Simulation summary

When the acidic hydrolysis of GeF$_3$-OSiH$_3$ (model cluster for the oxide of SiGe) at its Ge–O bond using H$_3$O⁺ in aqueous medium (associative attack at 1 molar etchant, with 3 more water molecules included explicitly) is calculated with ωB97M-V/SMD//B3LYP-D4 (remark: this method missed its lab check), the largest free energy barrier at 25 °C measured from the reactants or any preceding minimum is 48.6 kJ/mol, the log₁₀(k$_{TST}$/s⁻¹) per bond (25 °C, [etchant] = 1 M) is 4.3 and the common logarithm of the per-bond second-order rate constant k$_2$ in L mol⁻¹ s⁻¹ (Eyring theory, 25 °C, infinite dilution) is 5.4.
When HF-induced cleavage of the Si-C bond of SiF$_3$-CH$_2$NH$_2$ in water (cluster model of an as-deposited or plasma-treated low-k film) (associative attack at 1 molar etchant, with 3 more water molecules included explicitly) is calculated with PBE0-D3(BJ)/SMD//B3LYP-D4 (remark: this method missed its lab check), the overall free-energy barrier ΔG‡ (25 °C, largest climb from the reactants or any earlier minimum, even an off-pathway one) is 116.1 kJ/mol and the log₁₀(k$_{TST}$/s⁻¹) per bond (25 °C, [etchant] = 1 M) is -7.5.